First-principles data

LiNbO3 (R3c), LiNbO3-type structure, in shear on (01-12) along [0-111], other stresses relaxed; r²SCAN; small-strain shear modulus 78 GPa
fluorinated α-phase Al2O3(0001) with 10.2 F per square nanometre, reaction Al* + 3 F* + 2 HCOOH(g) → Al vacancy + AlF(HCOO)2(g) + 2 HF(g) at a top Al atom (originally bonded to 3 F and 3 O), in a rebuilt form of the surface, 1.37 nm² cell; RPBE//r²SCAN+rVV10 (remark: r2SCAN+rVV10 missed its lab check on which materials etch; the starting site has a lower form; the surface has many rebuilt forms, and lower ones may exist); ΔE_rxn per atom removed (overall reaction) 2.95 eV
bare Ru(0001), dichlorobis(cyclopentadienyl)hafnium adsorbed on a full inhibitor layer of acetic acid (bound by AcOH → C2H3O2* + ½ H2; 7.6 per nm²), less one molecule per cell,, 1.57 nm² cell, gas at 10 Pa; transition-state theory on r²SCAN+rVV10 (remark: not checked against measurements; with estimated vibrations); log10 of the equilibrium fractional coverage by the intact molecule at 250 °C, ignoring reactions -9.9
SiO2 on the (0001) and (000-1) surfaces of 4H-SiC, O atom (bonded to 2 Si at 1.67 to 1.68 Å with an angle of 120°; 5.9 Å from the defect's centre; 1.0 Å into the amorphous SiO2 from the interface at the Si face (0001) of 4H-SiC) at interstitial H (charge -1; 4.7 Å into the amorphous SiO2 from the interface at the C face (000-1) of 4H-SiC) in a stack; r²SCAN ΔSCF on HSE06 geometries (remark: atoms' shifts narrowly missed their lab check; one small model of the interface); O 1s CLS vs. mean BE inside defect-free a-SiO2 -0.95 eV
I loss from MoI2* to give MoI* and I* on the Si-terminated (10-11) facet of hexagonal-phase MoSi2; harmonic transition-state theory on optB88-vdW//rev-vdW-DF2 (remark: the same calculation in rev-vdW-DF2 missed its lab check on barriers; the surface itself rearranges); log10 of the forward rate coefficient in s⁻¹ at 200 °C 9.6; log10 of the forward rate coefficient in s⁻¹ at 300 °C 10.0; log10 of the forward rate coefficient in s⁻¹ at 400 °C 10.4; log₁₀(k_−1/s⁻¹), reverse step, per site with θ = 1 for each reacting adsorbate, T = 300 °C 8.1
NiSi (Pnma), MnP-type structure, axes b < a < c, in tension along [011], other stresses relaxed; r²SCAN; transverse strain perpendicular to the loading direction and to [100] at 1% tensile strain -0.3 %; transverse strain perpendicular to the loading direction and to [100] at 2.5% tensile strain -0.8 %; transverse strain perpendicular to the loading direction and to [100] at 5% tensile strain -1.6 %; transverse strain perpendicular to the loading direction and to [100] at 6.2% tensile strain -1.7 %; transverse strain perpendicular to the loading direction and to [100] at 7.5% tensile strain -1.9 %
W(110) with adsorbed WCl5 and no other surface species or termination layer, coverage 0.88 per nm², reacted: split into WCl3 (on W) and 2 × Cl (on W), 2 W-Cl bonds opened; rev-vdW-DF2 (remark: the same calculation in r2SCAN+rVV10 missed its lab check; other products may be lower); adsorption energy with surface reaction, referenced to the gas-phase molecule (exothermic negative) -6.64 eV
interstitial Al atom in organosilicate glass (SiCOH) with one methyl per three Si atoms, charge 0, mean over cells; r²SCAN+rVV10 on r²SCAN geometries (remark: not checked against measurements; the glass is a bond-switching model; a lower path may be missing); diffusion barrier for 10 Å of travel starting at the global-minimum site 2.25 eV
interstitial Ru in amorphous La2Si2O7, charge -1, Fermi level at mid-gap, mean over cells' lowest sites; DD-PBE0 on r²SCAN geometries (remark: not checked against measurements; a learned potential made the glass); E_sol (ref. free Ru atom) -0.32 eV
Al (Fm-3m), interstitial H paired with Mo substituting for Al, 108-site supercell, 4.35 Å apart, sharing 1 host neighbour, H beside 4 Al; PBEsol on rescaled r²SCAN geometries (remark: not checked against measurements; takes r2SCAN's k-mesh correction, which is too large for this functional; may not be converged with the k-mesh); binding energy of the complex (positive if association is favoured) -0.031 eV
amorphous HfO2 with 6.7 OH/nm², reaction [C5H7O2]* + HfI4 → I* + [C5H7O2]HfI3* at a full inhibitor layer of acetylacetone (enol) (bound by Hacac + OH* → C5H7O2* + H2O; 3.3 per nm²), less one molecule per cell,, 1.19 nm² cell, gas at 10 Pa; transition-state theory on HSE06-D3(BJ)//r²SCAN+rVV10 (remark: not checked against measurements; from a constrained structure, not a true saddle; one patch of a glass that a learned potential made; the constraint may raise the top; the product can fall back, so it assumes a further step that takes 1 s; with estimated vibrations); base-10 logarithm of the per-site net rate in s⁻¹ at 150 °C, assuming no competing reactions -21.1; base-10 logarithm of the per-site net rate in s⁻¹ at 250 °C, assuming no competing reactions -17.1; base-10 logarithm of the per-site net rate in s⁻¹ at 350 °C, assuming no competing reactions -14.3
methylated amorphous SiO2 (a model of SiOCH), with 2.8 Si-CH3 and 1.4 OH per nm², reaction O-H* + CoCp(CO)2 → O-Co(CO)2* + CpH (CoCp(CO)2 = dicarbonyl(cyclopentadienyl)cobalt) at a full inhibitor layer of bis(dimethylamino)dimethylsilane (bound by SiMe2(NMe2)2 + H* → SiC4H12N* + C2H7N; 0.7 per nm²), 1.45 nm² cell, gas at 10 Pa; transition-state theory on optB88-vdW//r²SCAN+rVV10 (remark: not checked against measurements; one patch of a glass that a learned potential made; the slab may have a lower form; with estimated vibrations); base-10 logarithm of the per-site net rate in s⁻¹ at 150 °C, assuming no competing reactions -16.5; base-10 logarithm of the per-site net rate in s⁻¹ at 250 °C, assuming no competing reactions -12.6; base-10 logarithm of the per-site net rate in s⁻¹ at 350 °C, assuming no competing reactions -10.2